DFT results

Calculations on a surface Si atom (bonded to 3 O, and to F of the adsorbate; 1.7 Å below the adsorbate-free surface's top heavy atom) beside reacted XeF2 (split into FXe (on O) and F (on Si)) on amorphous SiO2 surface with OH at an areal density of 4.1 nm⁻² (surface coverage 0.69 nm⁻²) with HSE06 ΔSCF on r²SCAN+rVV10 geometries (remark: its lab check passed, but had no case like this; one small patch, and a learned potential made the glass; the surface is metastable, as it has a lower form; other products may be lower) yield a Si 2p3/2 BE (vs. E_vac of the adsorbate-free surface, one-point calibration to experiment) of 109.54 eV and a ΔBE(Si 2p3/2) vs. the substrate peak of 0.63 eV.
With HSE06 ΔSCF on r²SCAN+rVV10 geometries, we obtain for a surface Si atom (bonded to 3 Si, and to O of the adsorbate; level with the adsorbate-free surface's top heavy atom) beside reacted acetylacetone (enol) (turned into C5H9O2 (with H from the slab, on Si)) on Si(111), with one H on each top Si atom (coverage 0.87 per nm²) (remark: other products may be lower) a Si 2p3/2 BE (vs. E_vac of the adsorbate-free surface, one-point calibration to experiment) of 104.86 eV and a ΔBE(Si 2p3/2) vs. the substrate peak of 0.80 eV.